Within DFT (r2SCAN), monoclinic Na2SnO3 (C2/c) is found to have an average of the 5 shortest interatomic distances from the Sn site of 2.045 Å.